Computed values

## Ca2ZnSn (P4/mmm)
HSE results
DOS within ~0.4 eV of EF: 0.344 states/eV per atom

## NbNiAl2 (I-4m2), cadmium-for-aluminum substitution (CdAl) (site 2 of 2), Cd doping level: 25%
DFT-LDA results
DOS within ~0.4 eV of EF: 0.746 states/eV per atom